{"formula": "MnSn", "sg": "P4/nmm", "xc": "r2SCAN meta-GGA", "computed bandgap energy [eV]": 0.0}
{"formula": "YNiP₂", "sg": "I4̄m2, tetragonal", "xc": "r2SCAN meta-GGA", "computed bandgap energy [eV]": 0.0}